DFT results

Calculations on neutral Ag on the Pd site in intermetallic WPd2Ag in P4/mmm (32-atom cell) with r2SCAN yield a N(E) within ~0.4 eV of E_F of 0.512 states/eV per atom. Calculations on intermetallic Pt12AgZn3 in P4/mmm with r²SCAN+rVV10 yield a N(E) within ~0.4 eV of E_F of 0.731 states/eV per atom. Calculations on Sb substituting for Te (site 2 of 3) in Ti2STe3 in Pm (1 in 12) with r²SCAN+D3(BJ) yield a N(E) within ~0.4 eV of E_F of 0.386 states/eV per atom. With HSE06, we obtain for a substitutional Si impurity at the Sn site in copper tin telluride (Cu2SnTe3) in Cm (1 in 5) (remark: doubtful: the average over energy may be far from the value at the Fermi level itself, and can even change the other way) a N(E) within ~0.4 eV of E_F of 0.049 states/eV per atom. With HSE06, we obtain for intermetallic Sc3Ir6Al2Ga19 in C2 (close pair) a N(E) within ~0.4 eV of E_F of 0.353 states/eV per atom. With HSE06, we obtain for a neutral Ag vacancy in K3Ag2F7 in Ccce (24-atom cell) a N(E) within ~0.4 eV of E_F of 0.119 states/eV per atom. With HISS, we obtain for a neutral Sc vacancy defect in intermetallic ScPt3Ga3 in R-3 (28-atom cell) a N(E) within ~0.4 eV of E_F of 0.209 states/eV per atom. With HSE06, we obtain for intermetallic Cu4Al3 in R-3 a N(E) within ~0.4 eV of E_F of 0.135 states/eV per atom.